Calculated properties

formula & space group & system & theory & remark & activation energy for Ru-vacancy-mediated diffusion at equilibrium under Ru-rich conditions, referenced to the most stable site [eV] & equilibrium E_a for Ru-vacancy-assisted diffusion from the ground-state site, Ti-rich [eV] \\
\hline
RuTi & Pm-3m & dissolved Ta, rich limits set by the pure elements or spontaneous vacancies, ignoring other compounds & RPBE on r²SCAN geometries & the same calculation in r2SCAN missed its lab check; this route is in doubt & 9.18 & 4.92 \\